Computed values

formula & case & method & transition-state Bader charge of the reacting F atom [e] & transition-state Bader charge of the reacting Cl atom [e] \\
\hline
β-Si3N4(0001) with 6.0 F and 6.0 NH per nm² & ligand transfer F* + SiHCl(CH3)2 → Cl* + SiHF(CH3)2, which hands Cl to a top Si atom (originally bonded to 3 N and 1 F), 1.50 nm² cell & r2SCAN+rVV10 & -0.94 & -0.74 \\